DFT results

- CuPt-ordered In0.5Ga0.5P, bands: hse06, direction: slowest, kelvin: 300, field: 20, length: 50: ensemble Monte Carlo (on r2SCAN's valleys corrected by HSE06) electron mobility along the field by Monte Carlo, in the slowest direction 2500 cm²/(V s)